Computed values

## LiTiCl3 (R3c)
r²SCAN+U+rVV10 results
density: 2.63 g/cm³
energy above competing phases: 25 meV/atom

## CaRe2B6 (Immm)
GGA-PBE results
density: 8.69 g/cm³
energy above competing phases: 73 meV/atom
cohesive energy: 6.45 eV/atom
states at Fermi level: 0.22 per eV per atom

## Cs4CoTe2I2 (Immm)
r²SCAN+rVV10 results
density: 4.53 g/cm³
cohesive energy: 2.98 eV/atom

## RbCuVS4 (I-4)
r²SCAN results
density: 3.12 g/cm³
cohesive energy: 3.92 eV/atom
states at Fermi level: 0.61 per eV per atom

## Cs3NiGeO5 (Cm)
r²SCAN+U results
density: 4.00 g/cm³
energy above competing phases: 91 meV/atom

## elpasolite K2NaFeF6
r²SCAN results
density: 3.16 g/cm³
energy above competing phases: -35 meV/atom
cohesive energy: 4.23 eV/atom

## SrEuMgNbO6 (Cm)
r²SCAN results
density: 6.06 g/cm³
energy above competing phases: 40 meV/atom
cohesive energy: 6.04 eV/atom

## RbYO2 (P6_3/mmc)
GGA-PBE results
density: 4.92 g/cm³
energy above competing phases: -81 meV/atom
cohesive energy: 5.49 eV/atom

## Sr2NbMoO6 (P2_1/c)
r²SCAN results
density: 5.91 g/cm³
energy above competing phases: 15 meV/atom
cohesive energy: 6.17 eV/atom
states at Fermi level: 0.13 per eV per atom

## Gd3NCl6 (P-1)
r²SCAN+rVV10 results
density: 4.75 g/cm³
energy above competing phases: 36 meV/atom
cohesive energy: 5.09 eV/atom

## V2BeH6 (Immm)
r²SCAN results
density: 3.62 g/cm³
energy above competing phases: 174 meV/atom
cohesive energy: 3.06 eV/atom
states at Fermi level: 0.17 per eV per atom

## Hf6Pt2As (P-62m)
r²SCAN results
density: 14.48 g/cm³
energy above competing phases: 101 meV/atom
cohesive energy: 6.59 eV/atom
states at Fermi level: 0.89 per eV per atom

## K2TaWO6 (I4/mmm)
r²SCAN results
density: 7.23 g/cm³
energy above competing phases: 13 meV/atom
cohesive energy: 6.08 eV/atom
states at Fermi level: 0.17 per eV per atom

## LaCuCdAs2 (P3m1)
r²SCAN results
density: 6.63 g/cm³
energy above competing phases: 23 meV/atom
cohesive energy: 3.73 eV/atom

## NbIBr3 (P-1)
r²SCAN+D4 results
density: 4.81 g/cm³
energy above competing phases: 27 meV/atom

## PbGaB2O5F (Pmn2_1)
GGA-PBE results
density: 5.07 g/cm³
energy above competing phases: 49 meV/atom
cohesive energy: 5.58 eV/atom